When the (110) facet of diaspore (HAlO2) in Pnma, orthorhombic (t_film = 4.1 Å) is calculated with hybrid DFT (HSE06), the calculated lowest direct bandgap is 5.637 eV.